formula	space group	case	theory	total spin population on the Hf atoms [electrons]	total spin population on the O atoms [electrons]	total spin population on the S atoms [electrons]	total spin population on the Zr atoms [electrons]
monoclinic HfO2	No. 14	S-Zr pair (S_O–Zr_Hf), -1 charge state, spin-1/2, at the O site with 3 Hf neighbors at an average distance of 2.08 Å, near-C1 symmetry	DD-PBE0 on HSE06 geometries	0.23	0.28	0.02	0.47